Compound; System; Functional; Remark; Infrared intensity I⊥ (per cell, field perpendicular to the surface plane) [km/mol]
α-cristobalite SiO₂(101) surface with 4.9 single silanol groups per nm²; band of the bend of OH bonded to Hf and Si (one mode per cell) at the reacting site after the step O-HfI3* + H2O → O-HfI2(OH)* + HI (earlier: HfI4 binds at O-H and loses I as HI), cell covering 1.6 square nanometres; r2SCAN+rVV10; "not checked against measurements; the product may have lower forms"; 98
Si(100)-(2×1) with 0.5 ML NH₂ and 0.5 ML H (one of each on every dimer, NH₂ all on one side of the row); band of the N-H stretch of weakly hydrogen-bonded NH bonded to two Si (one mode per cell) at the reacting site after the step N-H* + SiMe3(NMe2) → N-SiMe3* + HNMe2, cell covering 1.2 square nanometres; r2SCAN+rVV10; "not checked against measurements; the product may have lower forms"; 0.2